{"compound": "ordered SrTe₀.₂₅Se₀.₇₅", "space_group": "P2/c, No. 13", "method": "r2SCAN+rVV10", "formation energy [eV/atom]": -2.3}
{"compound": "Ra₂PbSe₃", "space_group": "Immm, No. 71", "method": "r2SCAN+rVV10", "formation energy [eV/atom]": -1.7}
{"compound": "Zr₆Fe₂Pt", "space_group": "Immm, No. 71", "method": "DFT (r2SCAN)", "volume [Å^3/atom]": 19}
{"compound": "LaCu₂PuO₂S₂", "space_group": "P4mm, No. 99", "method": "DFT (r2SCAN)", "site-projected magnetic moment of Pu [Bohr magnetons]": 4.31, "site-projected magnetic moment of O [Bohr magnetons]": -0.02}
{"compound": "Mn3CrP6Te2O24", "space_group": "P1", "method": "r2SCAN+U", "shear modulus μ [GPa]": 28.4, "Young's modulus [GPa]": 69.4, "Poisson's ratio": 0.22, "density ρ [g/cm³]": 3.73, "bulk modulus [GPa]": 41.2, "AU": 1.2}
{"compound": "NaLi₂NpO₄", "space_group": "Cm, No. 8", "method": "DFT (r2SCAN)", "theoretical minimum direct band gap [eV]": 1.25, "theoretical SOC-corrected band gap [eV]": 0.92}
{"compound": "PdTiO₄", "space_group": "I4₁md, No. 109", "method": "DFT (r2SCAN)", "hull distance [meV/atom]": 27, "E_coh per atom [eV/atom]": 5.22, "density ρ [g/cm³]": 5.72}
{"compound": "Rb₃Ge₂Cl₇", "space_group": "I4/mmm, No. 139", "method": "r2SCAN+rVV10", "effective mass of conduction electrons within the a–b plane [m_e]": 0.20, "electron mass parallel to the c-axis [m_e]": 13}